Simulation summary

Q: What does DFT-PBEsol give for a phosphorus-for-nitrogen substitution (site 3 of 5) in Ga5InN5Sb (P3m1) (on 1 of 15 sublattice sites)?
A: The electronic density of states near the Fermi level (within about 0.4 eV) is 0.121 states/eV per atom.

Q: What does DFT-PBEsol give for an antimony-for-germanium substitution in CuGe2Mg3Sc3 (P31m) (on 1 of 6 sublattice sites)?
A: The electronic density of states near the Fermi level (within about 0.4 eV) is 0.545 states/eV per atom.

Q: What does DFT (LDA) give for ordered Sn0.1Ge0.9 (Imm2)?
A: The electronic density of states near the Fermi level (within about 0.4 eV) is 0.046 states/eV per atom.

Task: estimate the DFT-PBEsol result for an iron-for-iridium substitution in A15 IrNb3 (on 1 of 8 sublattice sites).
Answer: electronic density of states near the Fermi level (within about 0.4 eV) 0.776 states/eV per atom

Q: What does DFT-r2SCAN give for Cu2InNi (P4/mmm)?
A: The electronic density of states near the Fermi level (within about 0.4 eV) is 0.433 states/eV per atom.

Task: estimate the TASK result for Hf3Te2 (I4/mmm).
Answer: electronic density of states near the Fermi level (within about 0.4 eV) 0.419 states/eV per atom

Task: estimate the vdW-DF-cx result for neutral platinum on the magnesium site (next to 8 Mg and 2 Pt) in Mg11PtSr (P-1) (26-atom supercell).
Answer: electronic density of states near the Fermi level (within about 0.4 eV) 0.488 states/eV per atom

Task: estimate the optB88-vdW result for neutral hydrogen at an interstitial site in ordered V3W0.5Mo0.5 (Amm2) (32-atom supercell).
Answer: electronic density of states near the Fermi level (within about 0.4 eV) 1.213 states/eV per atom